DFT results

According to r²SCAN+rVV10, (1,3-cyclohexadiene)(p-cymene)ruthenium adsorbed on methylated amorphous SiO2 (a model of SiOCH), with 2.8 Si-CH3 and 1.4 OH per nm² (1.45 nm² cell) (remark: one patch of a glass that a learned potential made; the slab may have a lower form) has a Δμ per cell on adsorption (positive for positive end outward) of -0.11 e Å, a zero-point energy correction to the adsorption energy of 0.05 eV and an entropy change upon adsorption within the harmonic approximation, T = 250 °C, p = 1 bar of -214 J/(mol K).